DFT results

DFT-r2SCAN gives the F_i–Si_Ge center in diamond-cubic germanium (Fd-3m) (trigonal C_3v center with net charge -1, cell parameters taken from experiment) (remark: the cell may be too small; may depend on the cell's size and k-points) a Si-F bond distance at the defect site of 1.781 Å and a net spin magnetic moment of 0 μB.